According to transition-state theory on PBEsol with r2SCAN+rVV10's prefactor, a single Hf atom adsorbed at a close-packed step of Cu(100) (remark: the same calculation in r2SCAN+rVV10 missed its lab check on barriers; the adatom is metastable, as it's lower once it enters or rearranges the surface) has a per-path rate constant for interlayer hopping down the step at 25 °C of 6.9e-13 s⁻¹, a per-path rate constant for interlayer hopping down the step at 100 °C of 6e-08 s⁻¹, a per-path rate constant for interlayer hopping down the step at 250 °C of 0.026 s⁻¹ and a per-path rate constant for interlayer hopping down the step at 400 °C of 34 s⁻¹.